{"compound": "clean W(110) vs. a-Si3N4 bearing 4.3 NH2/nm² and 4.3 NH/nm²", "system": "initial uptake of dicarbonyl(methylcyclopentadienyl)(nitrosyl)molybdenum after the inhibitor acetylacetone (enol) (100 Pa; a full layer wherever it stays), p_precursor = 10 Pa", "method": "transition-state theory on rev-vdW-DF2//r2SCAN+rVV10 (no better than guessing on published processes)", "remark": "this method missed its lab check on sticking probabilities; first steps on ideal surfaces, not a film's selectivity; one patch of a glass that a learned potential made; the slab has a lower form; this approach missed its lab check on selectivity; uptake on W(110) is rough", "log10 of the uptake rate on W(110) over that on Si3N4 (150 °C)": -1.7, "log10 of the uptake rate on W(110) over that on Si3N4 (250 °C)": -2.0, "log10 of the uptake rate on W(110) over that on Si3N4 (350 °C)": -2.7}
{"compound": "free-standing (100) slab of tetragonal (P42/nmc) Hf0.5Zr0.5O2 with 8 cation layers", "system": "indices based on a 3.6 × 3.6 × 5.2 Å unit cell, alternating Hf/Zr layers, 1 NH substituted for O per 37 Å² on each side", "method": "r2SCAN+rVV10", "remark": "not checked against measurements; the film left that phase as it relaxed, and what it became depends on the search; rough, as the bare film leaves this phase", "energy change from the bare film (per O replaced by NH, taking up NH3 and giving off H2O, negative if favorable) [eV]": 1.197}
{"compound": "gas-phase dissociation mmp → CH3OCH2C(CH3)2 + O", "system": "parent molecule: 1-methoxy-2-methyl-2-propoxyl radical", "method": "r2SCAN-D4//ωB97X-D3(BJ)", "remark": "not checked against measurements", "bond dissociation energy at 0 K [eV]": 4.03}
{"compound": "polar orthorhombic (Pca21) HfO2 with Dy on 12.5% of the cation sites and compensating vacancies on 3.12% of the O sites", "system": "stress-free, one quasi-random Hf28Dy4O62 cell, uniform polarization reversal with the polar and spacer layers swapping roles", "method": "PBEsol", "remark": "the same calculation in r2SCAN+rVV10 missed its lab check; real films switch at far lower fields", "intrinsic coercive field from the path's steepest slope (forward) [MV/cm]": 9.0, "intrinsic coercive field from the path's steepest slope (backward) [MV/cm]": 2.8}
{"compound": "tetragonal P42/nmc phase of ZrO2 with Y on 6.25% of the cation sublattice, 1.56% of O sites vacant for charge compensation and a further 3.12% vacant without compensation", "system": "0 GPa, Zr30Y2O61 quasirandom supercell, single configuration", "method": "HSE06", "remark": "not checked against measurements", "calculated band gap (counting any defect levels) [eV]": 2.0}
{"compound": "dissociation of adsorbed CH3NH2 into adsorbed CH3 and NH2 on the Al-terminated RuAl(100) surface", "method": "harmonic transition-state theory on r2SCAN+rVV10//rev-vdW-DF2", "remark": "the same calculation in rev-vdW-DF2 missed its lab check on barriers; the program warned about an electronic state", "log10 of the forward rate constant in s⁻¹ (200 °C)": -5.6, "log10 of the forward rate constant in s⁻¹ (300 °C)": -2.2, "log10 of the forward rate constant in s⁻¹ (400 °C)": 0.2}
{"compound": "SiH2I_ad → SiHI_ad + H_ad on δ-Ni2Si (100) (Ni-terminated, axes b < a < c)", "method": "harmonic transition-state theory on optB88-vdW//rev-vdW-DF2", "remark": "the same calculation in rev-vdW-DF2 missed its lab check on barriers", "log10 of the backward rate constant in s⁻¹ (300 °C, per site at unit coverages)": 11.2}
{"compound": "elementary step CH3CH2C(O)CCHCHCH* + O* → CH3CH2C(O)CCHCHC* + OH* on Co(0001)", "method": "optB88-vdW//rev-vdW-DF2", "remark": "the same calculation in rev-vdW-DF2 missed its lab check", "activation barrier from the separately adsorbed reactants [eV]": 1.21}
{"compound": "gaseous NiI", "system": "name: nickel monoiodide", "method": "ωB97X-D3(BJ)", "Ni-I distance [Å]": 2.369}
{"compound": "clean (0001) facet of Ru", "system": "reaction acetone → C3H5O* + H* (by C-H scission), 1.01 nm² supercell, gas pressure 10 Pa", "method": "transition-state theory on rev-vdW-DF2//r2SCAN+rVV10", "remark": "this method missed its lab check on sticking probabilities", "Arrhenius activation energy of the reaction from the adsorbed state (250 °C) [eV]": 0.29, "log10 of the rate constant of the reaction from the adsorbed state in s⁻¹ (250 °C)": 10.1, "log10 of the reverse rate constant in s⁻¹ (250 °C)": 3.7, "log10 of the reaction probability per collision (250 °C)": 0.0}
{"compound": "the reaction Mo(CH2CHCH2)Cp(CO)* → MoCp(CO)* + CH2CHCH2* on Mo(110)", "method": "optB88-vdW//rev-vdW-DF2", "remark": "this method puts whole depositions too far uphill; close to its periodic image, so may depend on the cell's size", "reaction energy (each species adsorbed separately) [eV]": -0.35}
{"compound": "the product complex of the gas-phase ligand exchange SiH3N(CH3)2 + Al(CH3)3 → SiH2(CH3)(N(CH3)2) + AlH(CH3)2", "system": "singlet", "method": "ωB97X-D3(BJ)", "Al-H distance (bond that the reaction forms) [Å]": 1.62, "Al-H Mayer bond order (bond that the reaction forms)": 0.92}
{"compound": "diamond-cubic Ge", "space_group": "Fd-3m", "system": "N on Ge's site, charge -1, no free-carrier scattering", "method": "PBEsol (partly with r2SCAN force constants) + T-matrix and Boltzmann transport", "remark": "the same calculation in r2SCAN missed its lab check on dopants that give free carriers; from a small supercell, whose images affect the defect strongly; the host's gap nearly or wholly closes in this functional; the force constants are rough", "threshold defect concentration (lowering the lattice thermal conductivity at 300 K by 10%) [cm⁻³]": 2.9e+19, "threshold defect concentration (lowering the lattice thermal conductivity at 300 K by 50%) [cm⁻³]": 4.1e+20}
{"compound": "the aqueous conversion of [In(C2H3O2)(OH)(H2O)4]⁺ (octahedral, singlet, ligand bound by 1 carboxyl O) to [In(C2H3O2)(OH)(H2O)4]⁺ (pentagonal bipyramidal, singlet, ligand bound by 2 carboxyl O)", "system": "ligand, in any protonation state: acetate", "method": "r2SCAN-D4/SMD//B3LYP-D4 with no outer waters", "remark": "not checked against measurements", "standard Gibbs energy change at 25 °C [kJ/mol]": 3.8}
{"compound": "clean (100)-oriented TiN surface", "system": "Cl atom (bonded to Si, and to Ti of the surface; Cl-Si 2.12 Å, Cl-surface Ti 2.77 Å) of intact adsorbed Si(nPr)Cl3, adsorbed at an areal density of 0.86/nm²", "method": "PBEsol ΔSCF on r2SCAN+rVV10 geometries", "remark": "not checked against measurements; at best metastable, as a reacted form is lower; a bond of the surface opens", "core-level Cl 2p3/2 binding-energy shift (relative to Cl bonded to Si in gaseous Si(nPr)Cl3, after adding the adsorbate-free surface's work function) [eV]": -2.86}
{"compound": "In-Ga-Zn oxide (amorphous, 1:2:1 metal atomic ratio)", "system": "O atom (bonded to 2 In and 2 Ga; 3.87 Å from the defect) at an O vacancy (charge +2; the missing O was bonded to 1 In and 2 Ga; nearest metals In at 1.8 Å, Ga at 1.9 Å, Ga at 2.2 Å, Ga at 3.5 Å and Zn at 3.7 Å)", "method": "r2SCAN", "remark": "such values missed their lab check; a learned potential made the glass; includes a lasting rearrangement of the glass; the sign means little, as η is near 1", "quadrupole coupling C_Q of ¹⁷O [MHz]": -1.63, "field-gradient asymmetry η": 0.99}
{"compound": "reaction Rh(Cp)* → Rh(cyclo[CCHCHCHCH])* + H* on Al/Rh-terminated RhAl(110)", "method": "harmonic transition-state theory on optB88-vdW//rev-vdW-DF2", "remark": "the same calculation in rev-vdW-DF2 missed its lab check on barriers", "log10 of the forward rate constant in s⁻¹ (200 °C)": -1.7, "log10 of the forward rate constant in s⁻¹ (300 °C)": 0.8, "log10 of the forward rate constant in s⁻¹ (400 °C)": 2.5, "log10 of the backward rate constant in s⁻¹ (300 °C, per site at unit coverages)": 7.6}
{"compound": "amorphous Si3N4 with 4.3 NH2 and 4.3 NH per nm²", "system": "reaction N-H* + TaCl5 → N-TaCl4* + HCl, 1.16 nm² cell, gas at 10 Pa", "method": "transition-state theory on HSE06-D3(BJ)//r2SCAN+rVV10", "remark": "r2SCAN+rVV10 missed its lab check on sticking probabilities; includes a surface proton's move; its edge-sharing tetrahedra may be unusually reactive; one patch of a glass that a learned potential made; the adsorbed by-product has given its proton to another atom; the slab has a lower form", "log10 of the net rate per site in s⁻¹, ignoring competing reactions (150 °C)": 1.1, "log10 of the net rate per site in s⁻¹, ignoring competing reactions (250 °C)": 3.3, "log10 of the net rate per site in s⁻¹, ignoring competing reactions (350 °C)": 4.0, "log10 of the net rate per site in s⁻¹, ignoring competing reactions (450 °C)": 4.0}
{"compound": "gaseous TiCl3(NCMe)", "system": "name: (acetonitrile)trichlorotitanium", "method": "ωB97M-V//ωB97X-D3(BJ)", "remark": "not checked against measurements", "adiabatic ionization energy [eV]": 7.29}
{"compound": "gas-phase ion-pair formation e⁻ + InMe3(OH2) → InMe3⁻ + H2O⁺ + e⁻", "method": "CCSD(T)//ωB97X-D3(BJ)", "remark": "not checked against measurements", "thermochemical threshold energy at 0 K [eV]": 12.66}
{"compound": "Ta", "space_group": "Im-3m", "system": "glide on (112) with slip vector 1/2[11-1]", "method": "r2SCAN", "slip vector length [Å]": 2.862}
{"compound": "clean (110) facet of W", "system": "reaction Hf(MeCp)2Me(OMe) → C14H19HfO* + H* (by C-H scission; Hf(MeCp)2Me(OMe) = methoxo(methyl)bis(methylcyclopentadienyl)hafnium) at a full inhibitor layer of ethanol (bound by EtOH → C2H5O* + ½ H2; 6.7 per nm²), 1.48 nm² supercell", "method": "r2SCAN+rVV10", "remark": "not checked against measurements; a product has no bond to the surface, and might desorb; the inhibitors move aside, over an unknown barrier", "reaction energy (from the separated reactants to the adsorbed products) [eV]": 0.64}
{"compound": "4H-SiC substrate with its polar faces covered by nitrided SiO2", "system": "C atom (bonded to 1 O at 1.57 Å and 3 Si at 1.92 to 2.00 Å; 2.0 Å from the defect's centre; 0.8 Å into the 4H-SiC from the interface at the C face (000-1) of 4H-SiC) at interstitial H (charge +1; 0.8 Å into the amorphous SiO2 from the interface at the C face (000-1) of 4H-SiC) in a stack", "method": "HSE06 ΔSCF", "remark": "atoms' shifts narrowly missed their lab check; one small model of the interface", "core-level C 1s binding-energy shift (relative to the mean line inside the 4H-SiC without the defect) [eV]": 3.41}
{"compound": "AlH2 on Pt(111)", "method": "rev-vdW-DF2", "remark": "this method missed its lab check; a bond is so stretched that an adsorbate may be little more than its pieces", "formation energy (against Al(s) and H2(g)) [eV]": -2.03}
{"compound": "reaction SiH2N(C(CH3)(NCH(CH3)2))(CH(CH3)2)* → iPr-amd* + SiH2* on Ni/Si-terminated NiSi(010) (axes b < a < c)", "system": "iPr-amd: N,N'-diisopropylacetamidinate", "method": "harmonic transition-state theory on RPBE//rev-vdW-DF2", "log10 of the forward rate constant in s⁻¹ (200 °C)": 2.0, "log10 of the forward rate constant in s⁻¹ (300 °C)": 3.9, "log10 of the forward rate constant in s⁻¹ (400 °C)": 5.2, "log10 of the backward rate constant in s⁻¹ (300 °C, per site at unit coverages)": -1.4}
{"compound": "bare (0001)-oriented α-Al2O3 substrate", "system": "ordered monolayer of the thiol C12H26S (R-SH → RS* + H*, R = dodecyl, H* on a surface anion), 5.11 molecules/nm², 1 per cell", "method": "BEEF-vdW on rev-vdW-DF2 geometries", "remark": "not checked against measurements", "reaction energy per molecule (from the uncoated surface and the gas, negative if favourable) [eV]": -1.78}
{"compound": "aqueous-phase reaction of H3PO4 with Zr(OH)3(OZrF3) to form ZrF3(OP(O)(OH)2) and Zr(OH)4", "system": "undissociated species, c = 1 mol/L, pure H2O as implicit solvent only", "method": "ωB97M-V/SMD//B3LYP-D4", "remark": "checked against only a few measurements", "Gibbs energy of reaction at 25 °C [kJ/mol]": 1.6, "electronic energy of reaction [kJ/mol]": 8.8}
{"compound": "α-cristobalite SiO2(101) with 4.9 single silanols per nm²", "system": "etch step (*NH)2(*O)SiF + CH3F(g) → (*NH)(*O)SiF2 + *NH(CH3) (CH3F breaking the Si-N back bond; NH in place of two of the site's O neighbours), 1.63 nm² cell", "method": "transition-state theory on r2SCAN+rVV10", "remark": "this method missed its lab check on barriers; a lower path may exist", "log10 of the rate of crossing the barrier in s⁻¹ (from the gas at 1 Torr, per free site, 25 °C)": -41.5, "log10 of the rate of crossing the barrier in s⁻¹ (from the gas at 1 Torr, per free site, 250 °C)": -23.1, "log10 of the rate of crossing the barrier in s⁻¹ (from the gas at 1 Torr, per free site, 600 °C)": -13.0, "log10 of the rate constant of crossing the barrier in s⁻¹ (from the adsorbed state, 25 °C)": -39.0, "log10 of the rate constant of crossing the barrier in s⁻¹ (from the adsorbed state, 250 °C)": -17.6, "log10 of the rate constant of crossing the barrier in s⁻¹ (from the adsorbed state, 600 °C)": -6.1}
{"compound": "rutile TiO2/SiO2 (100) superlattice", "system": "P2/m phase, 1/3 stacking of cation planes, no applied stress, in the undistorted rutile frame", "method": "PBEsol", "remark": "the same calculation in PBEsol on the r2SCAN+rVV10 structure missed its lab check", "optical permittivity along a": 4.28, "optical permittivity along b": 4.40, "optical permittivity along c": 5.23}
{"compound": "CHNH* → CNH* + H* on Co/Si-terminated CoSi2(110)", "method": "harmonic transition-state theory on rev-vdW-DF2", "remark": "this method missed its lab check on barriers", "log10 of the forward rate constant in s⁻¹ (200 °C)": 0.5, "log10 of the forward rate constant in s⁻¹ (300 °C)": 2.7, "log10 of the forward rate constant in s⁻¹ (400 °C)": 4.3, "log10 of the backward rate constant in s⁻¹ (300 °C, per site at unit coverages)": 6.6}
{"compound": "antiparallel 2L SnSe2 at the AbC AcB → AbC BaC sliding midpoint", "system": "out-of-plane pressure of 2 GPa, stacking labeled bottom to top, anions in uppercase", "method": "optB86b-vdW", "remark": "not checked against measurements; sensitive to the choice of valence shells", "energy (enthalpy) relative to AbC AcB stacking [meV per unit cell]": 49.23, "interlayer spacing between the facing atomic planes [Å]": 2.758}
{"compound": "SrRh6As4", "space_group": "P-6m2", "system": "r2SCAN structure", "method": "PBEsol + Boltzmann transport with a constant mean free path", "remark": "the same calculation in r2SCAN missed its lab check", "apparent carrier density from the size of the mean Hall coefficient at 295 K [×10²² cm⁻³]": 6.04, "Hall mobility at 295 K per nm of mean free path [cm²/(V s)]": 0.545}